Calculated properties

Task: estimate the HSE06 result for the (100) facet of LaNiGe₃ in I4mm, #107 (8.7 Å film).
Answer: WF 3.72 eV

Q: What does r2SCAN give for the (112̄0) facet of SrCaPtAl in R3m, #160 (12.9 Å film)?
A: The WF is 3.09 eV.

Task: estimate the r2SCAN result for the (101) facet of YPdBi₂ in P4/nmm, #129 (8.2 Å film).
Answer: WF 4.23 eV

Q: What does r2SCAN give for the (10-10) surface of TiRhAs in P-62m (5.6 Å film)?
A: The WF is 4.11 eV.

Task: estimate the HSE06 result for the (112̄0) facet of LaAuSn in P6₃mc, #186 (9.5 Å film).
Answer: WF 3.41 eV

Task: estimate the HSEsol result for the (001) surface of Ti2Ge in P4/nmm (14.2 Å film).
Answer: WF 3.75 eV

Task: estimate the HISS result for the (100) facet of SrCuPtGe₂ in I4̄m2, #119 (10.7 Å film).
Answer: WF 3.84 eV

Task: estimate the HSE06 result for the (110) facet of VNi₂Al in P4/mmm, #123 (5.6 Å film) (remark: doubtful: the cells may be in different spin or electronic states, so their differences needn't come from the stated change).
Answer: WF 4.56 eV